DFT-PBE gives a neutral Bi vacancy (4-fold site) in BaPd2SbBi (Pmm2) (30-atom cell, from the pure elements) an E_f of 1.12 eV.
DFT-PBEsol gives an In2Al2S5O(100) slab (C2) (t_film = 9.1 Å) an electron affinity (EA) of 4.62 eV.
SevenNet-l3i5 (machine-learned potential) gives a neutral vacant O site (Va_O) (site 1 of 2) in Mg2GeSiO6 (R3) (40-atom simulation cell, with respect to the elemental phases) an E_f of 4.95 eV.
DFT (LDA) predicts that an isolated sheet of tantalum niobium sulfide TaNbS4 has a vacuum work function of 6.27 eV.
DFT-PBEsol gives the (010) surface of CdZn2SSe2 (Cm) (8.1 Å film) (remark: doubtful: it includes the strain energy of another functional's geometry) a surface energy σ of 0.37 J m⁻².
DFT (LDA) gives an isolated sheet of antimonselite (antimony selenide) (2 monolayers) an electron affinity (EA) of 4.42 eV. Experimentally, Sb2Se3 (Pnma) has an electron affinity of 4.15 eV.
DFT-PBEsol gives Zn4S3Se (Amm2) a ΔH_f of -0.77 eV atom⁻¹.
DFT-PBE predicts that hexagonal PtPb has a DOS near E_F (about ±0.2 eV) of 0.442 states/eV per atom and a mean Fermi velocity ⟨v_F⟩ of 8.637 10⁵ m/s.